DFT results

DFT (r2SCAN) run on Br2CaCl4SbTl in C2, #5 finished: average distance between Cl and its 2 nearest neighbours = 2.702 Å, average distance between Br and its 2 nearest neighbours = 2.867 Å
hybrid DFT (HSE06) run on CsRbLi2Br3Cl in Amm2 finished: average distance between Cl and its 2 nearest neighbours = 2.445 Å
HSE06+D3 run on BrClHfS2 in P1, #1 finished: average distance between Cl and its 2 nearest neighbours = 2.587 Å
r2SCAN+D3(BJ) run on Sc2BrCl5 in P1 finished: average distance between Cl and its 2 nearest neighbours = 2.490 Å